First-principles data

Formula; Case; Functional; Remark; Minimum segregation energy over all sites, relative to the most stable bulk Ir site (negative if bound) [eV]
Ru at the Σ9 (221)[1-10] symmetric tilt grain boundary in fcc Ir; 1.13 solute atoms per nm²; RPBE; the same calculation in r2SCAN missed its lab check; -0.05